formula & symmetry & case & functional & remark & result & lab value \\
\hline
molybdenum arsenide MoAs$_{2}$ & No. 205 & - & WC & doubtful: the run may have ended in a false, metastable or unconverged electronic or spin state & magnetic moment 0.00 μ_B/atom & - \\
Se5 Te3 W4 & No. 156 & -0.5% [1$\bar{1}$00] uniaxial strain & r2SCAN+rVV10 & - & direction-averaged hole mass m$_{h}$ (harmonic mean) 0.982 m_0 & - \\
Al1 As1 Bi1 Ga1 & No. 25 & +1% [001] uniaxial strain & PBE & - & longest As bond length in the first coordination shell 2.566 Å; mean lateral strain ε$_{lat}$ -0.301 % & - \\
As1 Cd2 Cl1 & No. 156 & under biaxial strain of +2.4% in the (0001) plane, other dimensions fixed & PBE & without LO-TO splitting & ω$_{max}$(Γ) 185 cm⁻¹ & - \\
mercury chloride HgCl & No. 225 & - & PET-OMat-S (machine-learned potential) & doubtful: it includes the strain energy of another functional's geometry & formation energy per atom -0.34 eV per atom & Hg2Cl2 (I4/mmm): formation enthalpy -265 kJ/mol (298 K) \\
A15 Nb$_{3}$Sb & - & - & LDA & - & lattice parameter along the a axis 5.203 Å; D$_{calc}$ 9.445 g/cc; average distance from each atom to its closest neighbor 2.678 Å; shortest Nb–X distance (X in the first shell) 2.601 Å; longest Nb bond length in the first coordination shell 3.186 Å & a = 5.262 Å (A15), density 8.83 g/cm³ (β-W) \\
Cl1 Ni3 P1 Sb2 & No. 5 & -3% [001] uniaxial strain & PBEsol & - & longest Ni bond length in the first coordination shell 2.322 Å; mean lateral strain ε$_{lat}$ 1.107 % & - \\
tungsten selenide WSe$_{3}$ & No. 130 & - & HSE06 & - & computed min. direct gap 0.750 eV & - \\
HfSi5N8 & I-4 & - & PET-OMat-S+D3(BJ) (machine-learned potential) & - & formation energy per atom -1.17 eV per atom & - \\
Ruddlesden-Popper Sr2HfO4 & I4/mmm & -2% uniaxial strain along [100] & PBE & - & c-axis length 12.90 Å; D$_{calc}$ 6.468 g/cc; average distance from each atom to its closest neighbor 2.167 Å; shortest O–X distance (X in the first shell) 2.016 Å; longest O bond length in the first coordination shell 2.112 Å; mean lateral strain ε$_{lat}$ 0.385 % & - \\
intermetallic RuCoAl & No. 107 & - & PBE & - & mean atomic volume 12.8 Å3/atom & - \\
calcium aluminum tin oxide CaAl$_{2}$SnO$_{6}$ & No. 155 & under 10 GPa & PBE0@PBE & - & computed min. direct gap 3.615 eV & - \\